First-principles data

At the DFT (r2SCAN) level, In8Ir(PF6)7F6 (space group P1) (no spin) shows a mass per unit volume of 3.74 g/cm^3 and a cohesive energy of 3.98 eV atom⁻¹.
At the DFT (r2SCAN) level, interstitial H in Co3Pt5 (space group Cmmm) shows an interstitial hydrogen binding energy of -0.36 eV, an excess volume of the cell with one added H atom over the pristine cell of 2.5 Å3, a net spin moment change of the simulation cell after inserting one hydrogen atom of -0.34 μB and a decrease in total magnetic moment on adding one H atom of 0.34 μB.
At the DFT (r2SCAN) level, Pt3Cu2 (space group R-3m) shows a formation enthalpy of -0.1 eV atom⁻¹.
At the hybrid DFT (HSE06) level, Ca4TeS3 (space group I4/mmm) shows a theoretical electronic band gap of 3.0 eV.
At the DFT (r2SCAN) level, Cu2In2Se3S (space group C2) shows a formation enthalpy of -0.6 eV atom⁻¹.
At the r²SCAN+rVV10 level, CsGdHgTe3 (space group Cmcm) shows a mass per unit volume of 6.52 g/cm^3, a decomposition energy (negative if stable) of -31 meV/atom and a cohesive energy of 3.39 eV atom⁻¹.
According to DFT (r2SCAN), Ta5MnRu6 (space group Immm) has a cell volume per atom of 15 A^3/atom.
According to derived from a search for surface states (r²SCAN), Bi2Zr4O11 (space group C2/c) has a surface-to-bulk band gap ratio (semilocal DFT) of 93 %.
At the r²SCAN+rVV10 level, a (12-32)-oriented surface of Rb4MgCl6 (space group R-3c) shows a γ_surf of 0.3 J/m².
According to DFT (r2SCAN), a (010)-oriented surface of Y5Ge6 (space group Cmmm) has an adsorption energy of the undissociated CH4 molecule with the r²SCAN meta-GGA of -0.28 eV.
According to DFT (r2SCAN), La3PI3 (space group I4132) has a magnetic moment per atom of 0.0 μB per atom.
According to DFT (r2SCAN), VMn3P4 (space group Pm) (without spin polarization) has a cell volume per atom of 12 A^3/atom.